Computed values

SiO2 film on the Si(001) substrate, Si atom (bonded to 3 O at 1.62 to 1.65 Å; 0.0 Å from the defect's centre; 3.1 Å into the amorphous SiO2 from the interface) at a Si dangling bond (backed by three O) (charge 0; spin moment 1 μB; 3.1 Å into the amorphous SiO2 from the interface) in a stack / HSE06 (remark: one small model of the interface) / ground-state IAO charge of Si: 1.40 e